Simulation summary

With DFT-r2SCAN, we obtain for tetragonal Ac₈Rh₃Pd₂₁ (P4/mmm) a density of 11.56 g/cm³, an energy above competing phases of 55 meV/atom, a cohesive energy of 4.74 eV/atom and a states at Fermi level of 0.44 per eV per atom.

With DFT-r2SCAN, we obtain for ZrNi4Ag (F-43m) a shear modulus of 91 GPa and a Young's modulus of 235 GPa.

With DFT-HSE06, we obtain for Cs7K2Ag3As2I6 (R-3m) a theoretical band gap of 2.15 eV.

With DFT-r2SCAN, we obtain for monoclinic CaLuSi₂ (P2₁/m) a formation energy of -0.66 eV per atom.